RhSi on SiGe(001) was studied in r2SCAN with HSE06 band edges, where its electron barrier height equals 0.84 eV and its hole barrier height equals 0.19 eV.